Calculated properties

r²SCAN gives elpasolite Rb2NaAlF6 a density of 3.94 g/cm³, an energy above competing phases of -46 meV/atom and a cohesive energy of 4.60 eV/atom.

r²SCAN gives O3 Rb1 V1 (Pbcm, no. 57) a density of 3.56 g/cm³, an energy above competing phases of -20 meV/atom and a cohesive energy of 5.33 eV/atom.

r2SCAN+U predicts that F3 Fe1 Rb1 (P4/mmm, no. 123) has a density of 4.51 g/cm³ and an energy above competing phases of 6 meV/atom.

r²SCAN predicts that As1 Co1 Mn1 O5 (C2/c, no. 15) has a density of 4.71 g/cm³, an energy above competing phases of 36 meV/atom and a cohesive energy of 4.67 eV/atom.

GGA-PBE predicts that TiNiP (Pnma) has a density of 6.07 g/cm³, an energy above competing phases of -109 meV/atom, a cohesive energy of 5.59 eV/atom and a states at Fermi level of 0.71 per eV per atom.

r²SCAN predicts that Ag1 Pt2 Si1 (Cmcm, no. 63) has a density of 14.04 g/cm³, a cohesive energy of 5.18 eV/atom and a states at Fermi level of 0.263 per eV per atom.

r²SCAN predicts that Ba2 Cu2 Hg1 La2 O10 Si1 (Fmm2, no. 42) has a density of 6.83 g/cm³, an energy above competing phases of 146 meV/atom and a cohesive energy of 5.35 eV/atom.

r²SCAN gives LaSnF7 (Pmmn) a density of 5.00 g/cm³, an energy above competing phases of 62 meV/atom and a cohesive energy of 4.94 eV/atom.

When S1 Tl1 (tetragonal, I4/mcm) is measured, the density is 7.61 g/cm³. r2SCAN+rVV10 predicts that S1 Tl1 (Cmce, no. 64) has a density of 6.88 g/cm³ and a cohesive energy of 2.96 eV/atom.

r²SCAN gives Ru1 Th1 (Pnma, no. 62) a density of 12.36 g/cm³, an energy above competing phases of 43 meV/atom, a cohesive energy of 6.62 eV/atom and a states at Fermi level of 0.49 per eV per atom.

r2SCAN+rVV10 gives As2 Au3 K3 (R-3m, no. 166) a density of 6.66 g/cm³ and a cohesive energy of 3.08 eV/atom.

r2SCAN+rVV10 gives Ac1 Al1 Cl6 (P21/m, no. 11) a density of 3.03 g/cm³, an energy above competing phases of 92 meV/atom and a cohesive energy of 4.25 eV/atom.

r2SCAN+D4 gives Bi3 Br9 Ga2 Te3 (Cm, no. 8) a density of 5.05 g/cm³ and an energy above competing phases of 20 meV/atom.

r2SCAN+rVV10 predicts that N1 O2 Ti2 (P-3m1, no. 164) has a density of 4.50 g/cm³, a cohesive energy of 6.76 eV/atom and a states at Fermi level of 0.453 per eV per atom.

r²SCAN gives Au2 La1 Si2 (I4/mmm, no. 139) a density of 9.98 g/cm³, an energy above competing phases of -33 meV/atom, a cohesive energy of 4.72 eV/atom and a states at Fermi level of 0.26 per eV per atom.

GGA-PBE gives B7 C9 Y4 (Pm, no. 6) a density of 4.30 g/cm³, an energy above competing phases of 16 meV/atom, a cohesive energy of 6.96 eV/atom and a states at Fermi level of 0.21 per eV per atom.